Computed values

crystal  space group  method  largest atomic moment [μB]  magnetisation [T]  size of the spin polarisation at Fermi level [%]  lead of parallel spins over the best other order [meV per magnetic atom]
Fe3As  #221  r²SCAN  2.92  1.97  20  119.7